Simulation summary

Task: estimate the hybrid DFT (HSE06) result for a Zr–Li defect pair (Zr_Si–Li_i) in α-quartz SiO2 (charge 0, spin 1/2, about C2 symmetry).
Answer: N↑ − N↓ summed over all Li atoms 0.01 electrons, N↑ − N↓ summed over all O atoms 0.28 electrons, N↑ − N↓ summed over all Si atoms 0.02 electrons and N↑ − N↓ summed over all Zr atoms 0.69 electrons